Relaxed structures from a DFT study of CH3CH2OH adsorbed on Ru(0001) precovered with 9.8 O per nm²

They can include metastable forms and reference structures, such as a clean host or a free molecule. Learned potentials proposed many of the starting structures, and made any amorphous part.

A slab (C2H6O11Ru64), relaxed in rev-vdW-DF2 with the first 32 atoms held:
83
Lattice="10.8425 0 0 -5.4212 9.3898 0 0 0 25" pbc="T T F"
Ru 0 1.565 6
Ru 2.711 1.565 6
Ru 5.421 1.565 6
Ru 8.132 1.565 6
Ru -1.355 3.912 6
Ru 1.355 3.912 6
Ru 4.066 3.912 6
Ru 6.777 3.912 6
Ru -2.711 6.26 6
Ru 0 6.26 6
Ru 2.711 6.26 6
Ru 5.421 6.26 6
Ru -4.066 8.607 6
Ru -1.355 8.607 6
Ru 1.355 8.607 6
Ru 4.066 8.607 6
Ru 1.355 0.783 8.138
Ru 4.066 0.783 8.138
Ru 6.777 0.783 8.138
Ru 9.487 0.783 8.138
Ru 0 3.13 8.138
Ru 2.711 3.13 8.138
Ru 5.421 3.13 8.138
Ru 8.132 3.13 8.138
Ru -1.355 5.477 8.138
Ru 1.355 5.477 8.138
Ru 4.066 5.477 8.138
Ru 6.777 5.477 8.138
Ru -2.711 7.825 8.138
Ru 0 7.825 8.138
Ru 2.711 7.825 8.138
Ru 5.421 7.825 8.138
Ru 5.434 1.562 10.247
Ru 8.133 1.551 10.235
Ru 0.012 6.267 10.233
Ru -1.346 8.598 10.247
Ru -0.011 1.563 10.289
Ru 2.716 1.56 10.285
Ru -1.359 3.914 10.26
Ru 1.351 3.922 10.289
Ru 4.056 3.935 10.254
Ru 6.767 3.914 10.294
Ru 2.713 6.244 10.259
Ru -2.718 6.267 10.293
Ru 5.405 6.269 10.289
Ru -4.09 8.605 10.255
Ru 1.338 8.618 10.345
Ru 4.081 8.614 10.261
Ru 4.09 0.768 12.401
Ru 6.784 0.792 12.422
Ru 9.486 0.795 12.392
Ru 1.364 0.872 12.377
Ru 0.055 3.1 12.381
Ru 2.642 3.077 12.374
Ru 5.382 3.114 12.409
Ru 8.142 3.22 12.399
Ru -1.43 5.425 12.396
Ru 1.343 5.474 12.387
Ru -0.003 7.812 12.424
Ru 2.683 7.839 12.418
Ru -2.716 7.866 12.407
Ru 6.875 5.42 12.453
Ru 4.057 5.464 12.484
Ru 5.429 7.837 12.483
O 8.169 1.647 13.625
O 3.956 3.815 13.642
O -0.053 6.182 13.63
O -4.036 8.75 13.637
O 5.43 1.566 13.665
O 5.526 6.198 13.664
O 2.645 6.264 13.675
O -1.352 8.598 13.664
O 4.029 8.658 13.672
O -2.639 4.656 13.841
O -0.262 3.227 14.562
H -1.064 3.782 14.694
H 2.053 1.893 15.123
H 1.403 4.331 15.209
C 0.734 3.546 15.596
C 1.481 2.291 15.975
H 0.793 1.511 16.329
H 0.17 3.955 16.448
H 2.2 2.525 16.773

A slab (C2H6O11Ru64), relaxed in rev-vdW-DF2 with the first 32 atoms held:
83
Lattice="10.8425 0 0 -5.4212 9.3898 0 0 0 25" pbc="T T F"
Ru 0 1.565 6
Ru 2.711 1.565 6
Ru 5.421 1.565 6
Ru 8.132 1.565 6
Ru -1.355 3.912 6
Ru 1.355 3.912 6
Ru 4.066 3.912 6
Ru 6.777 3.912 6
Ru -2.711 6.26 6
Ru 0 6.26 6
Ru 2.711 6.26 6
Ru 5.421 6.26 6
Ru -4.066 8.607 6
Ru -1.355 8.607 6
Ru 1.355 8.607 6
Ru 4.066 8.607 6
Ru 1.355 0.783 8.138
Ru 4.066 0.783 8.138
Ru 6.777 0.783 8.138
Ru 9.487 0.783 8.138
Ru 0 3.13 8.138
Ru 2.711 3.13 8.138
Ru 5.421 3.13 8.138
Ru 8.132 3.13 8.138
Ru -1.355 5.477 8.138
Ru 1.355 5.477 8.138
Ru 4.066 5.477 8.138
Ru 6.777 5.477 8.138
Ru -2.711 7.825 8.138
Ru 0 7.825 8.138
Ru 2.711 7.825 8.138
Ru 5.421 7.825 8.138
Ru 4.081 3.92 10.245
Ru 2.72 6.253 10.246
Ru -0.007 1.576 10.251
Ru 2.703 1.558 10.274
Ru 5.441 1.572 10.252
Ru 8.126 1.55 10.263
Ru -1.342 3.927 10.271
Ru 1.331 3.919 10.31
Ru 6.755 3.913 10.298
Ru -2.707 6.242 10.253
Ru 5.415 6.246 10.284
Ru -0.019 6.255 10.267
Ru -4.06 8.617 10.277
Ru -1.363 8.601 10.278
Ru 1.353 8.631 10.261
Ru 4.057 8.627 10.298
Ru 1.442 0.749 12.416
Ru 3.976 0.721 12.414
Ru 9.493 0.756 12.418
Ru 0.063 3.122 12.442
Ru 8.112 3.134 12.425
Ru 2.683 3.159 12.363
Ru 5.412 3.164 12.426
Ru 1.343 5.462 12.436
Ru 4.117 5.469 12.399
Ru 6.737 5.476 12.354
Ru -0.001 7.817 12.425
Ru 2.734 7.843 12.386
Ru 5.376 7.803 12.361
Ru -2.733 7.923 12.412
Ru 6.773 0.785 12.466
Ru -1.353 5.482 12.472
O 0.076 1.499 13.634
O 5.342 1.574 13.62
O -2.84 6.299 13.612
O 2.809 6.288 13.642
O 1.37 8.592 13.65
O 8.146 1.571 13.668
O -1.353 3.889 13.652
O 4.01 3.903 13.654
O 0.004 6.276 13.685
O -2.723 9.384 13.824
O 5.108 7.85 14.549
H 4.233 7.439 14.727
H 6.14 5.401 15.325
H -3.828 7.775 15.312
C 6.006 7.542 15.671
C 5.86 6.106 16.12
H 4.829 5.886 16.439
H 5.744 8.252 16.47
H 6.524 5.926 16.979

A slab (C2H6O11Ru64), relaxed in rev-vdW-DF2 with the first 32 atoms held:
83
Lattice="10.8425 0 0 -5.4212 9.3898 0 0 0 25" pbc="T T F"
Ru 0 1.565 6
Ru 2.711 1.565 6
Ru 5.421 1.565 6
Ru 8.132 1.565 6
Ru -1.355 3.912 6
Ru 1.355 3.912 6
Ru 4.066 3.912 6
Ru 6.777 3.912 6
Ru -2.711 6.26 6
Ru 0 6.26 6
Ru 2.711 6.26 6
Ru 5.421 6.26 6
Ru -4.066 8.607 6
Ru -1.355 8.607 6
Ru 1.355 8.607 6
Ru 4.066 8.607 6
Ru 1.355 0.783 8.138
Ru 4.066 0.783 8.138
Ru 6.777 0.783 8.138
Ru 9.487 0.783 8.138
Ru 0 3.13 8.138
Ru 2.711 3.13 8.138
Ru 5.421 3.13 8.138
Ru 8.132 3.13 8.138
Ru -1.355 5.477 8.138
Ru 1.355 5.477 8.138
Ru 4.066 5.477 8.138
Ru 6.777 5.477 8.138
Ru -2.711 7.825 8.138
Ru 0 7.825 8.138
Ru 2.711 7.825 8.138
Ru 5.421 7.825 8.138
Ru 5.44 1.573 10.25
Ru 4.086 3.915 10.249
Ru -2.706 6.25 10.241
Ru 2.718 6.259 10.245
Ru 8.124 1.543 10.252
Ru -0.012 1.577 10.265
Ru 2.704 1.57 10.289
Ru -1.338 3.918 10.272
Ru 1.341 3.908 10.266
Ru 6.763 3.911 10.302
Ru -0.015 6.244 10.309
Ru 5.425 6.251 10.284
Ru -4.055 8.606 10.277
Ru -1.372 8.602 10.265
Ru 1.352 8.626 10.256
Ru 4.051 8.623 10.298
Ru 1.434 0.715 12.419
Ru 3.972 0.733 12.414
Ru 9.482 0.754 12.415
Ru 2.706 3.147 12.436
Ru 8.103 3.121 12.423
Ru 5.425 3.163 12.417
Ru -1.35 5.524 12.425
Ru 1.332 5.482 12.444
Ru 4.135 5.484 12.407
Ru 6.746 5.472 12.357
Ru -0.003 7.789 12.355
Ru 2.718 7.832 12.379
Ru 5.374 7.809 12.358
Ru -2.696 7.915 12.412
Ru 6.777 0.782 12.469
Ru 0.023 3.145 12.487
O 0.055 1.454 13.628
O 5.346 1.564 13.617
O -2.796 6.296 13.609
O 2.799 6.315 13.647
O 1.301 8.522 13.633
O 8.152 1.559 13.688
O 1.382 3.931 13.702
O 4.121 3.939 13.672
O -1.408 3.972 13.652
O -2.713 9.373 13.825
O 5.122 7.844 14.549
H 4.243 7.446 14.728
H 6.166 5.381 15.286
H -3.814 7.753 15.309
C 6.02 7.515 15.664
C 5.874 6.072 16.089
H 4.839 5.842 16.388
H 5.76 8.213 16.476
H 6.525 5.878 16.954

A slab (C2H6O11Ru64), relaxed in rev-vdW-DF2 with the first 32 atoms held:
83
Lattice="10.8425 0 0 -5.4212 9.3898 0 0 0 25" pbc="T T F"
Ru 0 1.565 6
Ru 2.711 1.565 6
Ru 5.421 1.565 6
Ru 8.132 1.565 6
Ru -1.355 3.912 6
Ru 1.355 3.912 6
Ru 4.066 3.912 6
Ru 6.777 3.912 6
Ru -2.711 6.26 6
Ru 0 6.26 6
Ru 2.711 6.26 6
Ru 5.421 6.26 6
Ru -4.066 8.607 6
Ru -1.355 8.607 6
Ru 1.355 8.607 6
Ru 4.066 8.607 6
Ru 1.355 0.783 8.138
Ru 4.066 0.783 8.138
Ru 6.777 0.783 8.138
Ru 9.487 0.783 8.138
Ru 0 3.13 8.138
Ru 2.711 3.13 8.138
Ru 5.421 3.13 8.138
Ru 8.132 3.13 8.138
Ru -1.355 5.477 8.138
Ru 1.355 5.477 8.138
Ru 4.066 5.477 8.138
Ru 6.777 5.477 8.138
Ru -2.711 7.825 8.138
Ru 0 7.825 8.138
Ru 2.711 7.825 8.138
Ru 5.421 7.825 8.138
Ru -0.009 1.579 10.255
Ru 2.71 1.562 10.286
Ru 5.43 1.581 10.256
Ru 8.128 1.551 10.291
Ru -1.323 3.922 10.286
Ru 1.327 3.916 10.286
Ru 4.093 3.907 10.255
Ru 6.745 3.917 10.252
Ru -2.712 6.236 10.257
Ru -0.001 6.242 10.273
Ru 5.43 6.246 10.296
Ru 2.708 6.253 10.252
Ru -4.064 8.615 10.271
Ru -1.368 8.617 10.262
Ru 1.366 8.627 10.258
Ru 4.061 8.619 10.267
Ru 0.02 7.807 12.322
Ru 5.389 7.787 12.348
Ru 2.722 7.921 12.343
Ru 1.442 0.724 12.414
Ru 3.987 0.706 12.411
Ru 6.833 0.706 12.382
Ru 9.409 0.724 12.375
Ru 2.707 3.144 12.423
Ru 8.14 3.121 12.413
Ru 4.113 5.481 12.396
Ru 6.746 5.493 12.403
Ru -2.727 7.926 12.402
Ru 0.009 3.107 12.486
Ru 5.414 3.131 12.469
Ru -1.341 5.498 12.507
Ru 1.348 5.498 12.523
O -0.043 1.394 13.592
O 5.462 1.415 13.591
O -2.789 6.363 13.624
O 2.827 6.434 13.639
O -1.381 3.844 13.694
O 1.393 3.846 13.714
O 4.054 3.92 13.678
O 6.794 3.909 13.66
O 0.007 6.43 13.716
O -2.711 9.373 13.825
O 5.118 7.829 14.53
H 4.277 7.354 14.713
H -3.82 7.909 15.301
H 6.266 5.51 15.527
C 6.024 7.665 15.676
C 5.939 6.269 16.25
H 5.727 8.433 16.407
H 4.914 6.031 16.576
H 6.593 6.202 17.132
